First-principles data

| Crystal | Case | Functional | Remark | Hf 4f7/2 core-level shift with respect to the substrate line [eV] |
|---|---|---|---|---|
| OH-terminated m-HfO2(001) (7.6 bridging OH nm⁻²) | Hf atom (in Cl2HHfO; bonded to O and 2 Cl, and to 3 O of the surface) of the adsorbed product of the step O-HfCl3* + H2O → O-HfCl2(OH)* + HCl (earlier: HfCl4 binds at O-H and loses Cl as HCl), 0.95 nm⁻² coverage | HSE06 ΔSCF on r²SCAN+rVV10 geometries | its lab check passed, but had no case like this; the product may have lower forms; less sure for a transition metal in a compound | 0.52 |